First-principles data

r²SCAN+rVV10 predicts that PmLiSb₂ (space group P4/nmm) has an elongation of the Wulff polyhedron of 1, a degree of flatness of the equilibrium particle shape of 1.01, an area fraction of the dominant facet family in the Wulff shape of 30 %, a surface energy weighted by Wulff facet area fractions of 0.92 J m-2, a formation energy of a 5 nm nanoparticle of -0.820 eV atom⁻¹ and a sphericity of the equilibrium crystal shape of 0.96. r²SCAN+rVV10 gives Cu₂SiSe₃ (space group Imm2) an elongation of the Wulff polyhedron of 1.15, a degree of flatness of the equilibrium particle shape of 1.218, an area fraction of the dominant facet family in the Wulff shape of 28 %, a surface energy weighted by Wulff facet area fractions of 0.46 J m-2, a formation energy of a 5 nm nanoparticle of -0.258 eV atom⁻¹ and a sphericity of the equilibrium crystal shape of 0.90. r2SCAN meta-GGA predicts that Ni₂CaLiAs₂ (space group P-3m1) has an elongation of the Wulff polyhedron of 1, a degree of flatness of the equilibrium particle shape of 1.14, an area fraction of the dominant facet family in the Wulff shape of 50 %, a surface energy weighted by Wulff facet area fractions of 0.882 J m-2, a formation energy of a 5 nm nanoparticle of -0.644 eV atom⁻¹ and a sphericity of the equilibrium crystal shape of 0.91. r²SCAN+U gives La4NiO8 (space group Cmmm) an elongation of the Wulff polyhedron of 1.06, a degree of flatness of the equilibrium particle shape of 1.041, an area fraction of the dominant facet family in the Wulff shape of 35 %, a surface energy weighted by Wulff facet area fractions of 0.91 J m-2, a formation energy of a 5 nm nanoparticle of -2.969 eV atom⁻¹ and a sphericity of the equilibrium crystal shape of 0.93. r2SCAN meta-GGA gives AcLiN (space group P4/nmm) an elongation of the Wulff polyhedron of 1.02, a degree of flatness of the equilibrium particle shape of 1, an area fraction of the dominant facet family in the Wulff shape of 28 %, a surface energy weighted by Wulff facet area fractions of 0.53 J m-2, a formation energy of a 5 nm nanoparticle of -0.791 eV atom⁻¹ and a sphericity of the equilibrium crystal shape of 0.90. r²SCAN+rVV10 gives Pd₅GeSb (space group P4/mmm) an elongation of the Wulff polyhedron of 1, a degree of flatness of the equilibrium particle shape of 1.017, an area fraction of the dominant facet family in the Wulff shape of 34 %, a surface energy weighted by Wulff facet area fractions of 1.55 J m-2, a formation energy of a 5 nm nanoparticle of -0.270 eV atom⁻¹ and a sphericity of the equilibrium crystal shape of 0.97. r2SCAN meta-GGA gives Sc5Ge3 (space group P63/mcm) an elongation of the Wulff polyhedron of 1, a degree of flatness of the equilibrium particle shape of 1.23, an area fraction of the dominant facet family in the Wulff shape of 31 %, a surface energy weighted by Wulff facet area fractions of 1.49 J m-2, a formation energy of a 5 nm nanoparticle of -0.685 eV atom⁻¹ and a sphericity of the equilibrium crystal shape of 0.96. r²SCAN+rVV10 predicts that Cu2Ga2Te3Se (space group C2) has an elongation of the Wulff polyhedron of 1.11 and a degree of flatness of the equilibrium particle shape of 1.023. r²SCAN+rVV10 predicts that In₉Co₂Ba (space group P6/mmm) has an elongation of the Wulff polyhedron of 1, a degree of flatness of the equilibrium particle shape of 1.05, an area fraction of the dominant facet family in the Wulff shape of 45 %, a surface energy weighted by Wulff facet area fractions of 0.96 J m-2, a formation energy of a 5 nm nanoparticle of -0.042 eV atom⁻¹ and a sphericity of the equilibrium crystal shape of 0.97. r2SCAN meta-GGA gives Al₈Mn₄Zr (space group I4/mmm) an elongation of the Wulff polyhedron of 1.03, a degree of flatness of the equilibrium particle shape of 1, an area fraction of the dominant facet family in the Wulff shape of 26 %, a surface energy weighted by Wulff facet area fractions of 1.70 J m-2, a formation energy of a 5 nm nanoparticle of -0.148 eV atom⁻¹ and a sphericity of the equilibrium crystal shape of 0.97. r2SCAN meta-GGA predicts that Ca6BiO8 (space group Fm-3m) has an elongation of the Wulff polyhedron of 1, a degree of flatness of the equilibrium particle shape of 1, a surface energy weighted by Wulff facet area fractions of 0.621 J m-2 and a formation energy of a 5 nm nanoparticle of -2.685 eV atom⁻¹. r²SCAN+rVV10 gives ScTe (space group P63/mmc) an elongation of the Wulff polyhedron of 1.18, a degree of flatness of the equilibrium particle shape of 1, a surface energy weighted by Wulff facet area fractions of 0.79 J m-2, a formation energy of a 5 nm nanoparticle of -1.187 eV atom⁻¹ and a sphericity of the equilibrium crystal shape of 0.93.